DFT results

the study of doping limits (r²SCAN, against HSE06's band edges) gives beta-cadmium orthotellurate an E_F − E_V at the p-type doping limit of 0.86 eV and an n-type Fermi-level limit below E_C of -1.27 eV. the study of doping limits (r²SCAN, against HSE06's band edges) predicts that rutile-type ZrO2 (P42/mnm) has an E_F − E_V at the p-type doping limit of 1.06 eV. the study of doping limits (r²SCAN, against HSE06's band edges) gives SrSn3O7 (P-1) an E_F − E_V at the p-type doping limit of 1.64 eV and an n-type Fermi-level limit below E_C of -1.38 eV. the study of doping limits (r²SCAN, against HSE06's band edges) gives AgScS2 (#156) an E_F − E_V at the p-type doping limit of 0.74 eV, an n-type Fermi-level limit below E_C of 1.29 eV and a lower of the two doping limits, each measured into the gap from its band edge of 0.74 eV. the study of doping limits (r²SCAN, against HSE06's band edges) predicts that Hf4AsN4Te (#2) has an E_F − E_V at the p-type doping limit of 0.29 eV. the study of doping limits (r²SCAN, against HSE06's band edges) gives InN (indium nitride) (#216) an E_F − E_V at the p-type doping limit of 0.10 eV and an n-type Fermi-level limit below E_C of -2.44 eV. the study of doping limits (r²SCAN+rVV10, against HSE06's band edges) predicts that Nd2SeS2 (Pnma) has an E_F − E_V at the p-type doping limit of -0.08 eV and an n-type Fermi-level limit below E_C of -1.68 eV. the study of doping limits (r²SCAN, against HSE06's band edges) predicts that CdAs4 (#14) has an E_F − E_V at the p-type doping limit of -1.13 eV and an n-type Fermi-level limit below E_C of -0.06 eV. the study of doping limits (r²SCAN+rVV10, against HSE06's band edges) predicts that K2MgHfTe4 (#10) has an E_F − E_V at the p-type doping limit of 0.36 eV and an n-type Fermi-level limit below E_C of -0.16 eV. the study of doping limits (r²SCAN+rVV10, against HSE06's band edges) gives Ge2TeSe (#186) an E_F − E_V at the p-type doping limit of -0.97 eV and an n-type Fermi-level limit below E_C of 0.31 eV. the study of doping limits (r²SCAN, against HSE06's band edges) gives SrTa2O4 (Pmmn) an E_F − E_V at the p-type doping limit of -1.87 eV and an n-type Fermi-level limit below E_C of 1.19 eV. the study of doping limits (r²SCAN+rVV10, against HSE06's band edges) gives WBSe3 (#164) an E_F − E_V at the p-type doping limit of -1.49 eV and an n-type Fermi-level limit below E_C of -0.64 eV. the study of doping limits (r²SCAN, against HSE06's band edges) gives Li2C2 (lithium carbide) (#71) an E_F − E_V at the p-type doping limit of 3.50 eV and an n-type Fermi-level limit below E_C of -0.79 eV. the study of doping limits (r²SCAN+rVV10, against HSE06's band edges) gives RbKSn2O3 (#198) an E_F − E_V at the p-type doping limit of -1.02 eV and an n-type Fermi-level limit below E_C of 0.15 eV. the study of doping limits (r²SCAN, against HSE06's band edges) gives K2SrTa2O7 (I4/mmm) an E_F − E_V at the p-type doping limit of 1.30 eV and an n-type Fermi-level limit below E_C of -1.02 eV. the study of doping limits (r²SCAN, against HSE06's band edges) gives Rh4Ir2In3SbS4 (P2) an E_F − E_V at the p-type doping limit of -0.50 eV and an n-type Fermi-level limit below E_C of 0.58 eV. the study of doping limits (r²SCAN, against HSE06's band edges) gives wurtzite-derived Zn3MoN4 an E_F − E_V at the p-type doping limit of 0.99 eV, an n-type Fermi-level limit below E_C of 0.05 eV and a lower of the two doping limits, each measured into the gap from its band edge of 0.05 eV. the study of doping limits (r²SCAN, against HSE06's band edges) gives alpha-quartz germanium dioxide (#152) an E_F − E_V at the p-type doping limit of 1.39 eV. the study of doping limits (r²SCAN, against HSE06's band edges) predicts that InAlSe2 (C2/c) has an E_F − E_V at the p-type doping limit of 0.49 eV, an n-type Fermi-level limit below E_C of 0.88 eV and a lower of the two doping limits, each measured into the gap from its band edge of 0.49 eV. the study of doping limits (r²SCAN+rVV10, against HSE06's band edges) gives GaBP2 (#122) an E_F − E_V at the p-type doping limit of -0.41 eV and an n-type Fermi-level limit below E_C of -0.67 eV. the study of doping limits (r²SCAN, against HSE06's band edges) gives ilmenite CdSnO3 (R-3) an E_F − E_V at the p-type doping limit of 1.79 eV and an n-type Fermi-level limit below E_C of -1.47 eV. the study of doping limits (r²SCAN+rVV10, against HSE06's band edges) gives SiSe (silicon monoselenide) (#14) an E_F − E_V at the p-type doping limit of -1.32 eV. the study of doping limits (r²SCAN, against HSE06's band edges) predicts that Y5Bi2InS12 (#15) has an E_F − E_V at the p-type doping limit of 0.23 eV, an n-type Fermi-level limit below E_C of 0.27 eV and a higher of the two doping limits, each measured into the gap from its band edge of 0.27 eV. the study of doping limits (r²SCAN+rVV10, against HSE06's band edges) predicts that Cs2TaVN4 (#82) has an E_F − E_V at the p-type doping limit of -0.23 eV, an n-type Fermi-level limit below E_C of -0.69 eV and a higher of the two doping limits, each measured into the gap from its band edge of -0.23 eV.